gaseous Fe(CO)4(NMe3), name: tetracarbonyl(trimethylamine)iron / PBE0-D3(BJ)//ωB97X-D3(BJ) (remark: not checked against measurements) / VDE of the anion (dissociated into weakly bound fragments): 2.96 eV
a-InGaZnO (In:Ga:Zn = 2:1:2), 12 O atoms (those within 4 Å of the defect) at an O vacancy holding one H (charge +1; as H on metal; the missing O was bonded to 1 In and 3 Zn; nearest metals Zn at 1.9 Å, Zn at 2.3 Å, Zn at 2.5 Å, In at 2.8 Å and Zn at 3.8 Å) / r2SCAN (remark: not checked against measurements; a learned potential made the glass; without the cell's charged background, about 0.2 eV higher per unit of positive charge) / mean O 1s binding energy shift in the initial-state approximation, relative to the same atoms without the defect: -0.05 eV
ZrSi2 in Cmcm, vacancy-mediated Nb diffusion, Zr-site substitution with a V_Zr partner, c < a < b setting / RPBE on r2SCAN geometries (remark: not checked against measurements) / solute–vacancy binding energy (positive = attractive): 0.24 eV
wurtzite GaN in P63mc, B on Ga's site next to a vacancy of Ga, in its lowest form at each charge / HSE06 (remark: not checked against measurements) / lowest eigenvalue of the elastic dipole tensor in charge state -2, with the Fermi level at the VBM (positive for lattice expansion): -15.0 eV / intermediate principal value of the elastic dipole tensor (positive = expansive) for charge state -2, Fermi level at the VBM: -10.1 eV / elastic dipole tensor, max. principal value (q = -2, E_F at VBM, > 0 for expansion): -9.7 eV
α-cristobalite SiO2(101) with a single-silanol density of 4.9 nm⁻², reaction O-H* + O-Sn(NMe2)3* → (O)2Sn(NMe2)2* + HNMe2 (later ligand exchange; following O-H* + Sn(NMe2)4 → O-Sn(NMe2)3* + HNMe2; the grafted Sn is bonded to one O of the surface), computational cell spanning 1.63 nm^2 / r2SCAN+rVV10 (remark: the saddle covers only a later part of the step) / change in outward dipole moment per cell from the initial surface to the transition state: -0.07 e Å
w-AlN with 2.08% As on the anion sublattice, fully relaxed Al48N47As supercell, single-domain / r2SCAN (remark: not checked against measurements) / stiffness tensor element c11: 394 GPa / stiffness tensor element c12: 135 GPa / stiffness tensor element c13: 103 GPa / stiffness tensor element c33: 372 GPa / stiffness tensor element c44: 119 GPa
Al0.75Sc0.25N in the zinc blende structure with hafnium occupying 4.17% of the cation sites and carbon 4.17% of the anion sites, zero stress, one Al34Sc12Hf2C2N46 special quasirandom structure (SQS) / r2SCAN (remark: not checked against measurements) / a lattice parameter: 4.529 Å
amorphous InGaZnO4 with 6.9 OH/nm², band of the Hf-Cl stretch of Cl bonded to Hf (mixed with the motion of the slab's own bonds; one mode per cell) at the reacting site before the step O-HfCl3* + H2O → O-HfCl2(OH)* + HCl (earlier: HfCl4 binds at O-H and loses Cl as HCl), slab model with a cell area of 1.2 nm² / r2SCAN+rVV10 (remark: one small patch, and a learned potential made the glass; other bonds also changed, which the equation doesn't show; less sure, as it couples to atoms that were held) / band composition (share of the assigned motion): 59 %
Ge(001)-(2×1):H surface, apart from the reacting sites, reaction SnH2* → Sn* + H2(g) (elimination from an adsorbed fragment; the group's H leaves with one of its own H atoms) bridging neighbouring atoms of two dimers in one row (Ge and Ge), 2.56 nm² simulation cell / rev-vdW-DF2//r2SCAN+rVV10 (remark: not checked against measurements; includes a rearrangement after desorption) / ΔE_des of the gaseous product: -0.35 eV
N in-diffusion at Al/Ru-terminated RuAl(110), 5.3 at./nm² of adsorbed N (4 per simulation cell), surface-to-subsurface migration of the weakest-bound atom between its most stable sites, final depth up to 2.15 Å, others as surface spectators / BEEF-vdW + harmonic transition-state theory on rescaled rev-vdW-DF2 geometries and vibrations (remark: not checked against measurements) / log10 k (k in s⁻¹) at 200 °C: -1.6 / log10 k (k in s⁻¹) at 300 °C: 1.0 / log10 k (k in s⁻¹) at 400 °C: 2.8
amorphous In-Zn mixed oxide with a molar In-to-Zn ratio of 1:3, In atom (bonded to 5 O; 3.31 Å from the defect) at an O vacancy holding one H (charge +1; as H on metal; the missing O was bonded to 1 In and 3 Zn; nearest metals In at 1.8 Å, Zn at 2.1 Å, Zn at 2.2 Å, Zn at 2.2 Å and In at 3.3 Å) / HSE06 on r2SCAN geometries (remark: such values missed their lab check, which had only other elements; a learned potential made the glass) / nuclear quadrupole interaction constant C_Q(¹¹⁵In): 305 MHz
MgO, Ti–vacancy defect pair (Ti_Mg–V_Mg), charge +2, spin 1, about C2v symmetry, nucleus: Mg with 6 O at 2.06 to 2.13 Å, 2.13 Å from the atom with the most spin / HSE06 (remark: HSE06, which gave the structure, may spread the hole too far) / ²⁵Mg quadrupolar coupling constant C_Q: -2.60 MHz / EFG asymmetry (V_xx − V_yy)/V_zz: 0.46 / net unpaired spin inside the atomic Voronoi polyhedron: -0.009 electrons / spin-up minus spin-down s occupation in the atom's PAW sphere: -0.002 electrons / integrated p spin density inside the atomic PAW sphere: -0.002 electrons / d-orbital spin population in the atom's PAW sphere: -0.001 electrons
amorphous HfO2/amorphous In3GaZn2O8 heterostructure, In atom (bonded to 5 O at 2.11 to 2.25 Å; 2.4 Å from the defect's centre; 0.1 Å into the amorphous In3GaZn2O8 from the interface) at an O vacancy (charge +2; 0.7 Å into the amorphous In3GaZn2O8 from the interface) in a stack / PBEsol ΔSCF on HSE06 geometries (remark: atoms' shifts narrowly missed their lab check; one small model of the interface; not converged with the cell's size) / In 3d core-level shift relative to the same atom in the defect-free structure: 0.55 eV / initial-state contribution to the In 3d core-level shift relative to the same atom without the defect: 0.59 eV
Ti2AlN in P6_3/mmc, C at a vacancy trap on the Ti sublattice, C adjacent to 3 Al and 3 Ti / RPBE on rescaled r2SCAN geometries (remark: not checked against measurements; the lowest interstitial has a host atom off its site, which may take a high barrier to reach; in the undisturbed crystal it would dissolve less, bind to vacancies more strongly and perhaps move faster; a site further from the vacancy may bind it more) / interstitial C–vacancy binding energy without zero-point correction (positive = attractive): -0.66 eV / vacancy trap binding energy for the carbon interstitial (attraction positive, r2SCAN ZPVE included): -0.65 eV
gas-phase dissociative ionization e⁻ + P(SMe)3 → P(SMe)2⁺ + SMe + 2 e⁻ / r2SCAN-D4//ωB97X-D3(BJ) (remark: not checked against measurements) / thermodynamic threshold energy at 0 K: 9.19 eV
WCl5 on clean Al(111), molecularly adsorbed at 0.91 per nm² / vdW-DF2 (remark: the slab relaxes otherwise than in r2SCAN+rVV10) / length of the shortest adsorbate-to-surface W-Al bond: 2.79 Å
hexagonal La2O3 in P-3m1, Ge–O defect pair (Ge_La–O_i), most stable geometry for each charge state / HSE06 (remark: the supercell may bias an open shell's anisotropy; not checked against measurements) / rate of change of the formation energy with equibiaxial tensile strain in (001), charge +2, Fermi level at the top of the valence band: 148 meV/% / dE_f/dε for uniaxial stress ∥ [100] (ε > 0 in tension, q = +2, E_F = E_VBM, min. over orientations): -42 meV/% / max ∂E_form/∂ε for [100] uniaxial stress, tension positive, maximum taken over orientations, charge state q = +2, ε_F = VBM: 67 meV/%
cluster of 4 Zn atoms on Mo(110), non-reacted adsorption configuration / r2SCAN+rVV10 (remark: this method missed its lab check) / heaped or upright minus flat-lying energy difference: 1.18 eV
reaction Al(N(CH3)2)2(iPr-amd)* → Al(N(CH3)2)2* + iPr-amd* on Al-terminated Ni2Al3(10-11), iPr-amd: N,N'-diisopropylacetamidinate / r2SCAN+rVV10//rev-vdW-DF2 (remark: the same calculation in rev-vdW-DF2 missed its lab check) / reaction barrier measured from the adsorbed reactant: 1.49 eV / apparent activation barrier, referenced to the gas-phase reactant: -1.25 eV
monoclinic ZrO2, Ga–Nb defect pair (Ga_Zr–Nb_Zr), most stable geometry for each charge state / DD-r2SCAN (remark: not checked against measurements) / lowest eigenvalue of the elastic dipole tensor in charge state 0 (positive for lattice expansion): -16.7 eV / second-largest principal component of the elastic dipole tensor for charge state 0 (positive if the defect expands the lattice): -9.9 eV / maximum eigenvalue of the elastic dipole tensor P_ij for q = 0 (positive = expansive): -3.4 eV
the reaction HCHO* → CH2* + O* on Ru(0001) precovered with 5.9 C2H5 per nm², 1.02 nm² cell / rev-vdW-DF2 (remark: not checked against measurements; the layer rearranges into a higher form than its reference, and a lower one may exist) / reaction energy for separately adsorbed reactants and products: -1.08 eV
W in Pm-3n, vacancy-mediated Y diffusion, substituting for W, as a complex with a vacant W site / r2SCAN / Q_Bader(Y), lowest-energy state: 1.46 e / μ(Y) in the lowest-energy state: 0 μB / ground-state relaxation volume: -0.4 Å³ / shortest Y-W distance in the lowest-energy state: 2.72 Å
HCOO/Rh(100), periodic surface cell of 1.16 square nanometres / r2SCAN+rVV10//rev-vdW-DF2 / adsorbate formation energy, averaged over all adsorbates at 8.6/nm², with respect to H2O(g), CH4(g) and H2(g): 1.63 eV / adsorbate formation energy, averaged over all adsorbates at 10.3/nm², with respect to H2O(g), CH4(g) and H2(g): 2.06 eV
reaction NiCp(NO)* → Ni(NO)* + (Cp)* on Si-terminated NiSi2(111) precovered with 7.8 Cl per nm², periodic surface cell of 1.15 square nanometres / harmonic transition-state theory on RPBE//rev-vdW-DF2 (remark: the surface itself rearranges; the layer rearranges into a higher form than its reference, and a lower one may exist; any barrier to entering the layer is left out; only an estimate, as no saddle converged; may be too fast, as any rise to the separated fragments isn't counted) / log10(reaction probability per collision from the gas) at 300 °C, site blocking by the layer ignored: -33.8